{"formula": "Rh₄CoAl₅", "sg": "P4/mmm", "xc": "r2SCAN+rVV10", "density of states within about 0.2 eV of the Fermi energy [states/eV per atom]": 0.221, "spin polarization ratio near the Fermi energy [%]": 17.70, "maximum local spin moment [Bohr magnetons]": 0.714}
{"formula": "CdI₂ (cadmium iodide)", "sg": "P-3m1", "case": "sheet, 1-layer-thick film", "xc": "PBEsol+D3(BJ)", "IP [eV]": 6.4}
{"formula": "SrAg₂GeSi", "sg": "I4mm", "case": "(100) slab, 4.4 Å thick film", "xc": "r2SCAN", "density of states within about 0.2 eV of the Fermi energy [states/eV per atom]": 0.579}
{"formula": "Ca₂Pd₂Ge", "sg": "C2/c", "case": "(010) slab, 11.2 Å thick film", "xc": "r2SCAN", "workfunction [eV]": 3.4}
{"formula": "antiperovskite Cr₃NAs", "case": "(100) slab, 10.5 Å thick film", "xc": "PBEsol", "remark": "doubtful: the cells may be in different spin or electronic states, so their differences needn't come from the stated change", "density of states within about 0.2 eV of the Fermi energy [states/eV per atom]": 0.729, "spin polarization ratio near the Fermi energy [%]": 11.97, "maximum local spin moment [Bohr magnetons]": 1.916}
{"formula": "Mg₆RhAg₂", "sg": "P-3m1", "case": "(10-10) slab, 8.0 Å thick film", "xc": "BEEF-vdW", "workfunction [eV]": 3.9}
{"formula": "PdAuBi6", "sg": "R-3", "case": "neutral Au-on-Pd antisite, 32-atom cell, from the pure elements", "xc": "PET-OMAD-S (machine-learned potential)", "E_f [eV]": 0.6}
{"formula": "Mg₂Pd₃Sn", "sg": "P-3m1", "case": "(10-10) slab, 11.7 Å thick film", "xc": "MS0", "workfunction [eV]": 3.7}